Calculated properties

the reactant complex of the gas-phase abstraction Ni(EtCp)2 + CH3 → Ni(cyclo[C(CHCH3)CHCHCHCH])(EtCp) + CH4 (doublet) was studied in r2SCAN-D4//ωB97X-D3(BJ) (remark: not checked against measurements), where its enthalpy at 298 K relative to the separated reactants equals -54.8 kJ/mol.
an intermediate of the gas-phase ligand exchange Nb((CH3)3CN)(N(CH3)2)3 + BCl3 → Nb((CH3)3CN)(N(CH3)2)2Cl + BCl2N(CH3)2 (singlet, with both the old and the new bonds) was studied in PW6B95-D3(BJ)//ωB97X-D3(BJ) (remark: not checked against measurements), where its enthalpy at 298 K relative to the separated reactants equals -184.5 kJ/mol.
Within PBE0-D3(BJ)//ωB97X-D3(BJ), an intermediate in the gas-phase exchange of ligands between CoCl2 and SiH2Cl2 to give CoHCl and SiHCl3 (quartet, with both the old and the new bonds, off the path) (remark: not checked against measurements) is found to have an enthalpy at 298 K relative to the separated reactants of 26.8 kJ/mol.
Within ωB97M-V//ωB97X-D3(BJ), the SiCl(CH3)(OH)2···H2O precursor complex on the gas-phase protolysis pathway to SiCl(OH)3 + CH4 (spin multiplicity 1) (remark: not checked against measurements) is found to have an enthalpy at 298 K relative to the separated reactants of -27.5 kJ/mol.
the Sn(NH2)Cl3···NH3 precursor complex on the gas-phase protolysis pathway to Sn(NH2)2Cl2 + HCl (spin multiplicity 1) was studied in ωB97M-V//ωB97X-D3(BJ) (remark: not checked against measurements), where its enthalpy at 298 K relative to the separated reactants equals -56.8 kJ/mol.
Within PBE0-D3(BJ)//ωB97X-D3(BJ), the reactant complex of the gas-phase ligand exchange Pt(CH3)3Cp + AlCl3 → Pt(CH3)3Cl + AlCpCl2 (singlet) (remark: not checked against measurements) is found to have an enthalpy at 298 K relative to the separated reactants of -71.8 kJ/mol.
Within PW6B95-D3(BJ)//ωB97X-D3(BJ), the reactant complex of the gas-phase protolysis Cu(iPr-amd) + (CH3)2NNH2 → Cu(CH3N(CH3)NH) + HiPr-amd (singlet; HiPr-amd: N,N'-diisopropylacetamidine, iPr-amd: N,N'-diisopropylacetamidinate) (remark: not checked against measurements) is found to have an enthalpy at 298 K relative to the separated reactants of -123.4 kJ/mol.
the reactant complex of the gas-phase protolysis Rh(Me-amd)(CO)2 + HBr → RhBr(CO)2 + HMe-amd (singlet; HMe-amd: N,N'-dimethylacetamidine, Me-amd: N,N'-dimethylacetamidinate) was studied in ωB97M-V//ωB97X-D3(BJ) (remark: not checked against measurements), where its enthalpy at 298 K relative to the separated reactants equals -29.9 kJ/mol.
the product-side complex on the gas-phase ligand-exchange pathway from RhF6 + Zn(C2H5)2 to Rh(C2H5)F5 + Zn(C2H5)F (quartet state) was studied in r2SCAN-D4//ωB97X-D3(BJ) (remark: not checked against measurements), where its enthalpy at 298 K relative to the separated reactants equals -440.2 kJ/mol.
Within ωB97M-V//ωB97X-D3(BJ), the GaF3···H2O2 precursor complex on the gas-phase protolysis pathway to Ga(OOH)F2 + HF (spin multiplicity 1) (remark: not checked against measurements) is found to have an enthalpy at 298 K relative to the separated reactants of -101.2 kJ/mol.
Within ωB97M-V//ωB97X-D3(BJ), the product-side complex of the vapor-phase ligand exchange IrCl(CO)3 + Al(N(CH3)2)3 → Ir(N(CH3)2)(CO)3 + Al(N(CH3)2)2Cl (spin multiplicity 1) (remark: not checked against measurements) is found to have an enthalpy at 298 K relative to the separated reactants of -174.1 kJ/mol.
the reactant complex of the gas-phase protolysis Ta(N(CH3)2)5 + HCOOH → Ta(N(CH3)2)4(HCOO) + HN(CH3)2 (spin multiplicity 1) was studied in PW6B95-D3(BJ)//ωB97X-D3(BJ) (remark: not checked against measurements), where its enthalpy at 298 K relative to the separated reactants equals -34.6 kJ/mol.
Within PBE0-D3(BJ)//ωB97X-D3(BJ), an intermediate of the gas-phase ligand exchange Co(Me-amd)2 + SiH2Cl2 → Co(Me-amd)Cl + SiH2ClN(C(CH3)(NCH3))(CH3) (quartet, with both the old and the new bonds; Me-amd: N,N'-dimethylacetamidinate) (remark: not checked against measurements) is found to have an enthalpy at 298 K relative to the separated reactants of -50.8 kJ/mol.
the reactant complex of the gas-phase ligand exchange TaI5 + Al(N(CH3)2)3 → Ta(N(CH3)2)I4 + Al(N(CH3)2)2I (spin multiplicity 1) was studied in PW6B95-D3(BJ)//ωB97X-D3(BJ) (remark: not checked against measurements), where its enthalpy at 298 K relative to the separated reactants equals -46.3 kJ/mol.
the product complex of the gas-phase silylation YCp3 + SiH4 → Y(SiH3)Cp2 + CpH (spin multiplicity 1) was studied in PW6B95-D3(BJ)//ωB97X-D3(BJ) (remark: not checked against measurements), where its enthalpy at 298 K relative to the separated reactants equals 98.5 kJ/mol.
Within r2SCAN-D4//ωB97X-D3(BJ), the reactant complex of the gas-phase protolysis Nb((CH3)3CN)(N(CH3)2)3 + (CH3)2NNH2 → Nb(CH3N(CH3)NH)((CH3)3CN)(N(CH3)2)2 + HN(CH3)2 (spin multiplicity 1) (remark: not checked against measurements) is found to have an enthalpy at 298 K relative to the separated reactants of -37.0 kJ/mol.
Within PW6B95-D3(BJ)//ωB97X-D3(BJ), the reactant complex of the gas-phase silylation CuI + SiH2Cl2 → Cu(SiHCl2) + HI (singlet) (remark: not checked against measurements) is found to have an enthalpy at 298 K relative to the separated reactants of -73.2 kJ/mol.
Within PW6B95-D3(BJ)//ωB97X-D3(BJ), the IrF6···CH3SH precursor complex on the gas-phase protolysis pathway to Ir(CH3S)F5 + HF (quartet state) (remark: not checked against measurements; strong spin-orbit coupling is left out) is found to have an enthalpy at 298 K relative to the separated reactants of -70.3 kJ/mol.
Within PBE0-D3(BJ)//ωB97X-D3(BJ), the reactant complex (RC) for the insertion reaction SiCl(CH3)3 + SiHCl → CH3Si(CH3)2SiHCl2 in the gas phase (spin multiplicity 1) (remark: not checked against measurements) is found to have an enthalpy at 298 K relative to the separated reactants of -42.2 kJ/mol.
the ScCl3···CH3C(O)OH reactant complex on the gas-phase protonolysis pathway to Sc(CH3C(O)O)Cl2 + HCl (spin multiplicity 1) was studied in ωB97M-V//ωB97X-D3(BJ) (remark: not checked against measurements), where its enthalpy at 298 K relative to the separated reactants equals -165.2 kJ/mol.
the initial complex formed by IrCl3 and SiHCl3 en route to Ir(SiCl3)Cl2 and HCl via gas-phase silylation (triplet electronic state) was studied in PBE0-D3(BJ)//ωB97X-D3(BJ) (remark: not checked against measurements; strong spin-orbit coupling is left out), where its enthalpy at 298 K relative to the separated reactants equals -105.2 kJ/mol.
Within r2SCAN-D4//ωB97X-D3(BJ), the prereaction complex for the ligand exchange Ti(CH3)Cl3(g) + SiH3N(CH3)2(g) → Ti(N(CH3)2)(CH3)Cl2(g) + SiH3Cl(g) (spin multiplicity 1) (remark: not checked against measurements) is found to have an enthalpy at 298 K relative to the separated reactants of -33.3 kJ/mol.
Within ωB97M-V//ωB97X-D3(BJ), the reactant complex of the gas-phase ligand exchange NbH3Cp2 + Al(CH3)3 → NbH3(CH3)Cp + Al(CH3)2Cp (spin multiplicity 1) (remark: not checked against measurements) is found to have an enthalpy at 298 K relative to the separated reactants of -68.2 kJ/mol.
an intermediate in the gas-phase exchange of ligands between ZrF4 and SiH2Cl2 to give ZrHF3 and SiHCl2F (in the singlet state, with the new bonds and those yet to be cleaved) was studied in PBE0-D3(BJ)//ωB97X-D3(BJ) (remark: not checked against measurements), where its enthalpy at 298 K relative to the separated reactants equals 66.1 kJ/mol.